| Formula | Space group | Case | Method | Remark | Result |
|---|---|---|---|---|---|
| La2B3Br | P-6m2 | relaxed using the r2SCAN functional | r2SCAN | - | (ρ₀λ)_a, constant mean free path 40.1 ×10⁻¹⁶ Ω m²; product of bulk resistivity and electron mean free path for current along c, with constant mean free path 42.5 ×10⁻¹⁶ Ω m²; resistivity × mean free path (constant MFP, based on direction-averaged conductivity) 40.9 ×10⁻¹⁶ Ω m² |
| a-InGaZnO4 at a low density of 4.75 g/cm³ | - | O atom (bonded to 1 In, 1 Ga and 1 Zn at 1.80 to 2.10 Å), pristine, quenched model 4 | r2SCAN | such values missed their lab check; a learned potential made the glass | ¹⁷O C_Q 4.63 MHz; quadrupolar asymmetry 0.64 |